Simulation summary

[LDA] SnSi2(010) slab (Imm2, #44), H-terminated 18.4 Å slab: electron affinity (EA) = 4.11 eV
[PBE] ordered Hf0.5Zr0.5(11-20) slab (P-6m2, #187), slab thickness = 9.7 Å: work function φ = 3.14 eV